Calculated properties

compound, system, functional, remark, "core-level Cl 2p3/2 binding energy (from the vacuum level of the adsorbate-free surface, calibrated to one measured line) [eV]"
"hydroxylated monoclinic HfO2(-111), with 2.3 terminal OH and 2.3 bridging OH per nm²", "Cl atom (in Cl4W; bonded to W, and to Hf of the surface; Cl-W 2.64 Å, Cl-surface Hf 2.59 Å) of the adsorbed product of the step O-H* + WCl5 → O-WCl4* + HCl, coverage 0.76 per nm²", PBEsol ΔSCF on r2SCAN+rVV10 geometries, "its lab check passed, but had no case like this; the product may have lower forms", 203.69